Calculated properties

Crystal & Space group & Case & Theory & Result & experiment \\
\hline
CaBeGe & P4/nmm & spin polarization neglected & PBE & density 3.59 g/cm³; cohesive energy 3.50 eV/atom; states at Fermi level 0.16 per eV per atom & - \\
LiPbBiCl6 & P-6 & - & r²SCAN+rVV10 & density 5.22 g/cm³; energy above competing phases 113 meV/atom; cohesive energy 3.07 eV/atom & - \\
Li2Ca2Mg15 & R-3m & - & r²SCAN & density 1.61 g/cm³; energy above competing phases 37 meV/atom; cohesive energy 1.76 eV/atom; states at Fermi level 0.43 per eV per atom & - \\
Tl3OI & R-3 & - & r²SCAN+rVV10 & density 8.25 g/cm³; energy above competing phases 167 meV/atom; cohesive energy 2.81 eV/atom & - \\
Sc2BC2 & I4/mmm & - & r²SCAN & density 3.50 g/cm³; energy above competing phases -25 meV/atom; cohesive energy 6.60 eV/atom; states at Fermi level 0.35 per eV per atom & - \\
KCuS & Cmcm & - & r²SCAN+rVV10 & density 2.82 g/cm³; energy above competing phases 12 meV/atom; cohesive energy 3.56 eV/atom & - \\
defect chalcopyrite MgGa2Se4 & - & - & PBE & density 4.31 g/cm³; energy above competing phases -14 meV/atom; cohesive energy 3.26 eV/atom & - \\
NpPt2Ge2 & P21/c & - & PBEsol & density 14.09 g/cm³; states at Fermi level 1.72 per eV per atom & - \\
KMnAs & P4/nmm & - & r²SCAN & density 3.78 g/cm³; cohesive energy 3.01 eV/atom & - \\
Sr2CuO2Cl2 & I4/mmm & - & r²SCAN & density 4.58 g/cm³; energy above competing phases -22 meV/atom; cohesive energy 4.63 eV/atom & - \\
In2WO4 & C2/c & - & PBE & density 4.04 g/cm³; cohesive energy 5.25 eV/atom & - \\
Si(TeO3)2 & P21/c & - & PBE & density 4.79 g/cm³; cohesive energy 4.65 eV/atom & - \\
MgGa2Te4 & I-4 & - & r²SCAN+rVV10 & density 5.01 g/cm³; energy above competing phases -5 meV/atom; cohesive energy 3.13 eV/atom & - \\
TlYCdTe3 & R3m & - & r²SCAN+rVV10 & density 6.34 g/cm³; energy above competing phases 24 meV/atom; cohesive energy 3.57 eV/atom & - \\
CuFeO2 & I-4m2 & - & r²SCAN & density 4.51 g/cm³; cohesive energy 4.71 eV/atom & CuFeO2 (delafossite, R-3m): density 5.41 g/cm³ \\
NiF3 & R-3 & - & r²SCAN+U & density 4.48 g/cm³; energy above competing phases -94 meV/atom & - \\
ZrNi3 & R-3m & spin polarization neglected & r²SCAN & density 8.66 g/cm³; cohesive energy 5.35 eV/atom; states at Fermi level 0.293 per eV per atom & ZrNi3 (P63/mmc): density 8.3 g/cm³ \\
α-V2O5 & - & - & r²SCAN+D3 & density 3.47 g/cm³; energy above competing phases -50 meV/atom & density 3.36 g/cm³ (shcherbinaite, synthetic) \\
Li2VIO7 & P-1 & - & r²SCAN+U & density 4.19 g/cm³; energy above competing phases 42 meV/atom & - \\
TlBaBiSnTe5 & P3m1 & - & r²SCAN+rVV10 & density 6.85 g/cm³; energy above competing phases 147 meV/atom; cohesive energy 3.13 eV/atom; states at Fermi level 0.46 per eV per atom & - \\
La2Pt3 & P4/mbm & - & r²SCAN & density 12.43 g/cm³; energy above competing phases 86 meV/atom; cohesive energy 6.11 eV/atom; states at Fermi level 0.46 per eV per atom & - \\
ordered Bi2Te1.5Se1.5 & Pmn21 & spin polarization neglected & r²SCAN+rVV10 & density 7.57 g/cm³; cohesive energy 2.89 eV/atom & - \\
TmCuAs2 & P4/nmm & - & PBE & density 8.63 g/cm³; energy above competing phases -35 meV/atom; states at Fermi level 0.236 per eV per atom & - \\
FeNiAs & P4/nmm & - & r²SCAN & density 8.13 g/cm³; energy above competing phases 71 meV/atom; states at Fermi level 0.69 per eV per atom & - \\